Calculated properties

r²SCAN predicts that LaNiO2 [P4/mmm] (-1% biaxial strain in the (100) plane) (remark: doubtful) has a cell volume per atom of 13.0 A^3/atom.

RPA@r2SCAN predicts that Ba4TeSeH4 [Cmmm] has a formation energy from the elements of -1.24 eV per atom.

LDA predicts that Pb5ZnSe6 [C2/m] (remark: doubtful) has a hole effective mass mh* harmonically averaged over directions of 0.318 m₀.

HSE06 predicts that AlNi2Mg [Fm-3m] has a computed bandgap energy of 0.00 eV.

DD-r2SCANH gives MgCuVO4 [Cmcm] a computed bandgap energy of 2.92 eV.

rVV10 gives ordered In0.2Al0.8Sb0.2As0.8 [R3m] (under biaxial strain of -0.5% in the (11-20) plane) a computed minimum direct energy gap of 0.481 eV.

r²SCAN predicts that CdLiNaO2 [P3m1] has a lowest zone-centre optic mode frequency (negative when imaginary) of 119.9 1/cm, a ⟨ε∞⟩ of 3.871 and a long-wavelength index of refraction (isotropic average) of 1.968.

PBEsol predicts that IrSbAs [P21/c] has a formation energy from the elements of -0.47 eV per atom.

LDA predicts that PdB [Cmcm] (on the lattice of NiB) has a density of states within about 0.2 eV of the Fermi energy of 0.203 states/eV per atom and a mean Fermi velocity ⟨vF⟩ of 7.262 10⁵ m/s.

PBEsol gives SrScAg5 [I-4m2] an elastic stiffness c33 of 133.7 GPa, an elastic stiffness c44 of 16.47 GPa, a Poisson's ratio νH in the Hill approximation of 0.355, a longitudinal wave velocity of the polycrystalline aggregate of 3.702 km s⁻¹, a polycrystalline transverse sound velocity of 1.758 km s⁻¹ and a θD from elastic constants of 215.3 K.

AM05 predicts that LaY2NC2 [P-3m1] (+2% biaxial strain in the (0001) plane) has a cell volume per atom of 17.1 A^3/atom.

AK13 gives tricalcium tungstate (Ca3WO6) [C2/m] a computed minimum direct energy gap of 3.782 eV.